Computed values

With r²SCAN+rVV10, we obtain for HfCl4 adsorbed on a full inhibitor layer of methanesulfonic acid (bound by MeSO3H + NH2* → CH3SO3* + NH3; 3.4 per nm²) on amorphous Si₃N₄ with 4.3×10¹⁴ cm⁻² NH₂ and 4.3×10¹⁴ cm⁻² NH (cell footprint 1.16 nm²) (remark: not checked against measurements; one patch of a glass that a learned potential made; the slab has a lower form) a molecular adsorption energy, E(surface + molecule) − E(surface) − E(molecule) of -1.41 eV.